{"compound": "Sr2InSi", "space_group": "Amm2", "method": "r2SCAN", "remark": "metallic, and in good metals electrons carry most of the heat", "electronic thermal conductivity by Wiedemann Franz at 300 K [W/(m K)]": 13, "bulk over shear modulus": 1.33, "longitudinal sound speed [km/s]": 4.27, "transverse sound speed [km/s]": 2.62, "mean sound speed [km/s]": 2.89, "Debye temperature [K]": 271, "minimum lattice thermal conductivity [W/(m K)]": 0.52}
{"compound": "LaNiZn4", "space_group": "P-6m2", "method": "r2SCAN", "remark": "metallic, and in good metals electrons carry most of the heat", "electronic thermal conductivity by Wiedemann Franz at 300 K [W/(m K)]": 21, "bulk over shear modulus": 2.22, "longitudinal sound speed [km/s]": 4.44, "transverse sound speed [km/s]": 2.36, "mean sound speed [km/s]": 2.63, "Debye temperature [K]": 305, "minimum lattice thermal conductivity [W/(m K)]": 0.77}